Within r2SCAN on r2SCAN+rVV10 geometries, a surface Ir atom (bonded to H and 9 Ir, and to S of the adsorbate; 0.1 Å above the adsorbate-free surface's top heavy atom; one of 2 alike) beside reacted H2S (split into S (on Ir) and 2 × H (on Ir)) on bare Ir(111) (coverage 0.98 per nm²) (remark: other products may be lower) is found to have a Bader effective charge of iridium in the ground state of 0.05 e and a Bader charge of Ir with the core hole (hole charge included) of -0.10 e.